Computed values

r2SCAN run on Fe6IrSi (space group P4/mmm) finished: total DOS at the Fermi energy calculated with SOC = 0.75 per eV per atom, cohesive energy with SOC = 4.97 eV atom⁻¹
r2SCAN+rVV10 run on PbAcO (space group #129) finished: total DOS at the Fermi energy calculated with SOC = 0.26 per eV per atom
r2SCAN run on Sc3Ni2RhSn3 (space group #189) finished: total DOS at the Fermi energy calculated with SOC = 0.35 per eV per atom
r2SCAN run on AuInSn (space group #2) finished: total DOS at the Fermi energy calculated with SOC = 0.29 per eV per atom
r2SCAN run on Ag5GaSn (space group #15) finished: total DOS at the Fermi energy calculated with SOC = 0.28 per eV per atom
r2SCAN run on WMo2Cr (space group P4/mmm) finished: total DOS at the Fermi energy calculated with SOC = 0.46 per eV per atom
r2SCAN run on Pt2AuIn (space group #123) finished: total DOS at the Fermi energy calculated with SOC = 0.23 per eV per atom
r2SCAN+rVV10 run on RbUZrTe5 (space group Pmma) finished: total DOS at the Fermi energy calculated with SOC = 0.37 per eV per atom
r2SCAN+rVV10 run on NaTlPb2Se4 (space group P2/m) finished: total DOS at the Fermi energy calculated with SOC = 0.32 per eV per atom
r2SCAN run on Co6RhIr (space group P-6m2) finished: total DOS at the Fermi energy calculated with SOC = 0.74 per eV per atom, cohesive energy with SOC = 4.92 eV atom⁻¹
r2SCAN run on Ti4Au3Sn2 (space group #12) finished: total DOS at the Fermi energy calculated with SOC = 0.34 per eV per atom
r2SCAN run on Hf2Cu3Ga (space group #69) finished: total DOS at the Fermi energy calculated with SOC = 0.70 per eV per atom
r2SCAN run on LaCu3Au2 (space group #191) finished: total DOS at the Fermi energy calculated with SOC = 0.50 per eV per atom
r2SCAN run on Y2Ru4IrB4 (space group #69) finished: total DOS at the Fermi energy calculated with SOC = 0.54 per eV per atom, cohesive energy with SOC = 6.41 eV atom⁻¹
r2SCAN run on Ba2PdAu3In4 (space group #115) finished: total DOS at the Fermi energy calculated with SOC = 0.51 per eV per atom
r2SCAN run on Mg6MnPt5 (space group #71) finished: total DOS at the Fermi energy calculated with SOC = 0.25 per eV per atom, cohesive energy with SOC = 4.02 eV atom⁻¹
r2SCAN run on Sc8Hf (space group #139) finished: total DOS at the Fermi energy calculated with SOC = 1.30 per eV per atom, cohesive energy with SOC = 4.15 eV atom⁻¹
r2SCAN run on Sc4InSbN2 (space group P-6m2) finished: total DOS at the Fermi energy calculated with SOC = 0.48 per eV per atom
r2SCAN run on CaLaPd4Sn2 (space group #187) finished: total DOS at the Fermi energy calculated with SOC = 0.55 per eV per atom
r2SCAN run on BaAuGa2Ge (space group P4mm) finished: total DOS at the Fermi energy calculated with SOC = 0.37 per eV per atom
r2SCAN+rVV10 run on SrPt2SnBi (space group #11) finished: total DOS at the Fermi energy calculated with SOC = 0.44 per eV per atom
r2SCAN+rVV10 run on RbCuTiTe2Se (space group #11) finished: total DOS at the Fermi energy calculated with SOC = 0.13 per eV per atom
r2SCAN run on BaPtCuIn5 (space group #44) finished: total DOS at the Fermi energy calculated with SOC = 0.33 per eV per atom
r2SCAN run on BaAu4As3 (space group #123) finished: total DOS at the Fermi energy calculated with SOC = 0.28 per eV per atom